First-principles data

When GdNbSiN4 in C2/c is calculated with r2SCAN, the V/N is 13.8 Å^3/atom.

We ran r2SCAN on WBe2C2 in P63/mmc and found that its V/N is 8.1 Å^3/atom.

When Ho2CrO5 in Pnma is calculated with r²SCANh, the calculated density is 7.50 g cm⁻³.

We ran r2SCAN on La2PtGe2 in I41md and found that its largest atom-resolved magnetic moment is 0.09 μ_B, its magnetisation μ0M is 0.02 T and its magnitude of the spin polarisation P at the Fermi energy is 10 %.

When CoIr in P4/mmm is calculated with r²SCAN with spin-orbit coupling, self-consistent, the magnetic anisotropy energy density K calculated self-consistently with r²SCAN is 6.90 MJ/m³ and the self-consistent r2SCAN magnetic anisotropy energy per magnetic atom is 1.088 meV.

When Mn3GeB in Pm-3m is calculated with r2SCAN, the shear modulus of elasticity is 61 GPa and the Young's modulus of elasticity is 141 GPa.

We ran r2SCAN on Ir6Ge in I4/mmm and found that its calculated density is 19.18 g cm⁻³, its energy relative to competing phases is 249 meV/atom, its cohesive energy of the solid is 6.51 eV atom⁻¹ and its total DOS at the Fermi energy is 0.95 per eV per atom.

When V2Al5C5 in P63/mmc is calculated with r2SCAN, the total magnetic moment per atom is 0.00 μ_B/atom.

When FeCoSi in Pnma is calculated with r2SCAN, the total magnetic moment per atom is 1.08 μ_B/atom.

When Ti3MoN5 in P21/m (no spin) is calculated with r2SCAN, the calculated density is 5.78 g cm⁻³, the cohesive energy of the solid is 6.20 eV atom⁻¹ and the total DOS at the Fermi energy is 0.316 per eV per atom.

We ran a study of an altermagnet's splitting in HSE06 (with r²SCAN's k-mesh correction) on NdCuMnTe3 in Cmcm (remark: from a coarse k-mesh) and found that its HSE06 mean altermagnetic band splitting is 0.049 eV.

When Sr2Sc2O5 in C2/m is calculated with r2SCAN, the calculated density is 4.32 g cm⁻³, the energy relative to competing phases is 92 meV/atom and the cohesive energy of the solid is 6.27 eV atom⁻¹.